We ran DFT (r2SCAN) on trigonal ScOs2C2 (P-3m1) (spin-restricted) and found that its E_form is -0.04 eV atom⁻¹.

We ran DFT (PBE) on CsPF6 (R-3m) and found that its E_form is -2.80 eV atom⁻¹. As measured, CsPF6 (Fm-3m) has a formation enthalpy of -2379 kJ/mol (298 K).

We ran DFT (PBE) on tetragonal DyPt2ZnSi (P4/nmm) and found that its E_form is -0.96 eV atom⁻¹.

We ran DFT (r2SCAN) on Lu2Rh2O7 pyrochlore and found that its E_form is -2.29 eV atom⁻¹.

When KLaEuF6 (P-6) is calculated with DFT (r2SCAN), the E_form is -4.05 eV atom⁻¹.

We ran DFT (r2SCAN) on trigonal Cr2Ru2C (P-3m1) and found that its E_form is 0.07 eV atom⁻¹.

We ran DFT (r2SCAN) on rhombohedral KTlSe2 (R-3m) and found that its E_form is -0.71 eV atom⁻¹.

When orthorhombic CrRe3B2 (Cmcm) is calculated with DFT (r2SCAN), the E_form is -0.26 eV atom⁻¹.

When KGaSe2 (I4/mcm) (no spin) is calculated with DFT (PBE), the E_form is -0.94 eV atom⁻¹.

We ran optB86b-vdW on trigonal Si2HBr (P3m1) and found that its E_form is -0.18 eV atom⁻¹.

When orthorhombic AgTe3I (Pmna) is calculated with r2SCAN+rVV10, the E_form is -0.12 eV atom⁻¹.

When cubic VMnFe2 (Fm-3m) is calculated with DFT (PBE), the E_form is -0.06 eV atom⁻¹.

When NaYBe4N4 (I4/mcm) is calculated with DFT (r2SCAN), the E_form is -1.20 eV atom⁻¹.

We ran DFT (PBE) on tetragonal Cs2Mg3SnSb4 (P4_2/mcm) and found that its E_form is -0.45 eV atom⁻¹.

We ran DFT (PBE) on orthorhombic Sb2O3 (Pnma) and found that its E_form is -1.07 eV atom⁻¹. In experiments on Sb4O6 (senarmontite, Fd-3m), the formation enthalpy is -344.3 kcal/mol, or -1.493 eV/atom (298 K).

When orthorhombic Ni5F12 (Cmmm) is calculated with r2SCAN+U, the E_form is -2.06 eV atom⁻¹.